Calculated properties

compound	symmetry	case	method	remark	result
monoclinic intermetallic Ir3Zn7	C2/m	(110) face, 14.7 Å film	DFT (PBEsol)	-	surface energy γ 1.74 J/m2
TaCo2Al5	I4/mmm	neutral Ta vacancy, 40-atom cell	r2SCAN meta-GGA	-	mean outward displacement of first-shell atoms from the defect site -0.015 Å; largest displacement of a host atom 0.051 Å
Sr3Au4Al2	C2/m	-	BEEF-vdW	-	near-Fermi-level density of states (DOS, window half-width ≈ 0.4 eV) 0.550 states/eV per atom
CoNi3CuAl5	P4mm	-	r2SCAN meta-GGA	-	near-Fermi-level density of states (DOS, window half-width ≈ 0.4 eV) 0.350 states/eV per atom; electron spin polarization in an energy window around EF 2.09 %; maximum spin magnetic moment on a single atom 0.800 Bohr magnetons
orthorhombic intermetallic Ir2Rh	Immm	(001) face, 16.2 Å film	r2SCAN meta-GGA	-	WF 4.82 eV
CsCl-type IrAl	-	As dopant on an Ir site, 1 in 16	r2SCAN meta-GGA	-	ΔE_sub 3.91 eV
tetragonal intermetallic Y5Ag	P4/mmm	(101) face, 13.6 Å film	r2SCAN+rVV10	-	near-Fermi-level density of states (DOS, window half-width ≈ 0.2 eV) 1.522 states/eV per atom
K2PbSeTe	P21/m	-	r2SCAN meta-GGA	-	volume 41.3 Å³/atom
triclinic ZnHg4SeTe4	P1	-	vdW-DF-cx	-	calculated bandgap 0.00 eV
orthorhombic intermetallic HfZr3Bi4	Pmmn	neutral Zr vacancy (next to 6 Bi, 1 Hf and 3 Zr), 32-atom cell	r2SCAN meta-GGA	-	near-Fermi-level density of states (DOS, window half-width ≈ 0.4 eV) 0.574 states/eV per atom
tetragonal intermetallic BaIrPtGa2	P4/nmm	-	r2SCAN meta-GGA	-	near-Fermi-level density of states (DOS, window half-width ≈ 0.4 eV) 0.428 states/eV per atom
triclinic nickel tin antimonide (Ni2Sn2Sb)	P-1	-	r2SCAN meta-GGA	-	near-Fermi-level density of states (DOS, window half-width ≈ 0.4 eV) 0.433 states/eV per atom
trigonal intermetallic RuCu8Al3	P3m1	neutral Cu vacancy (site 6 of 8), 36-atom cell	DFT (PBEsol)	-	near-Fermi-level density of states (DOS, window half-width ≈ 0.4 eV) 0.390 states/eV per atom
ZnV2O4	I41/amd	Gd substituting for V, 1 in 8	DFT (PBEsol)	not the ground state	lattice parameter c 8.360 Å; average of the 6 shortest interatomic distances from the doping site 2.239 Å; volume change per atom 4.255 %
CaPt3Si	I4mm	(100) surface, 4.0 Å film	SevenNet-l3i5 (machine-learned potential)	-	surface energy γ 1.24 J/m2
rhombohedral tantalum tungsten titanium carbide (Ta5WTiC7)	R3m	Nb dopant on a Ta site (site 5 of 5), 20% Nb	vdW-DF-C09	-	near-Fermi-level density of states (DOS, window half-width ≈ 0.4 eV) 0.337 states/eV per atom